Simulation summary

Crystal & Space group & Theory & Result \\
\hline
DyHoGeCl2 & #156 & r2SCAN+rVV10 & n-type DOS effective mass 0.98 m0; effective density of states in the conduction band at 300 K 2.4e+19 cm⁻³; energy separation to the next conduction band 2.45 eV; hole effective mass mp* 0.96 m0; hole DOS effective mass 2.3 m0; valence band effective density of states Nv at 300 K 8.7e+19 cm⁻³ \\
C10H12AgN7O3 & P-1 & r2SCAN+rVV10 & n-type DOS effective mass 14 m0; effective density of states in the conduction band at 300 K 1.3e+21 cm⁻³; energy separation to the next conduction band 0.09 eV; hole effective mass mp* 7.3 m0; hole DOS effective mass 9.1 m0; valence band effective density of states Nv at 300 K 6.8e+20 cm⁻³ \\
KBaAsS3 & P21/c & r2SCAN+rVV10 & n-type DOS effective mass 4.5 m0; effective density of states in the conduction band at 300 K 2.4e+20 cm⁻³; energy separation to the next conduction band 0.00 eV; hole effective mass mp* 2.0 m0; hole DOS effective mass 2.9 m0; valence band effective density of states Nv at 300 K 1.2e+20 cm⁻³ \\
Rb3La3PuO8 & #166 & r2SCAN & n-type DOS effective mass 7.6 m0; effective density of states in the conduction band at 300 K 5.3e+20 cm⁻³; energy distance to the next-lowest conduction band with the same spin orientation 0.05 eV; separation between Ec↑ and Ec↓ 0.96 eV; hole effective mass mp* 7.1 m0; hole DOS effective mass 4.9 m0 \\